First-principles data

Ga2 P1 Sb1 (P3m1, #156), uniaxial strain ∥ [1-100]: +1%; r2SCAN; volume 24.5 Å3/atom
Au1 In1 Mg1 (F-43m, #216); optPBE-vdW; N(E) within ~0.2 eV of E_F 0.407 states/eV per atom; Fermi velocity averaged over the Fermi surface 10.38 10⁵ m/s; G_VRH 17.51 GPa; Hill Young's modulus E_H 47.94 GPa; single-crystal elastic constant C11 82.89 GPa; single-crystal elastic constant C12 49.90 GPa
Al1 Ga4 P5 (I-4m2, #119); PBEsol; B_0 85 GPa
Cs1 Li1 Se1 (P4/nmm, #129); PET-OMAD-S (machine-learned potential); single-crystal elastic constant C44 13.54 GPa; Poisson's ratio ν_H in the Hill approximation 0.224; isotropic aggregate V_P 2.991 km/s; transverse elastic wave velocity in the polycrystal 1.783 km/s; elastic Debye temperature θ_D 193.7 K
Na1 S2 Sc1 (R3m, #160); M06-SX; calculated direct gap E_g,dir 4.119 eV
Ag3 Ga1 La1 (Cm, #8); PBEsol; minimum optical phonon frequency ω_min at the Γ point (imaginary modes negative) 39.12 cm-1; e-ph coupling constant 0.663; 300 K electron mean free path 3.860 nm
Ga3 Ni1 Sc3 Si2 (P-62m, #189); r2SCAN; formation energy from the elements -0.73 eV atom⁻¹
Cu1 Ge2 Mn1 Y1 (I-4m2, #119); r²SCAN+rVV10; N(E) within ~0.2 eV of E_F 0.396 states/eV per atom; spin polarization P close to the Fermi level -36.53 %; maximum local spin moment 3.621 Bohr magnetons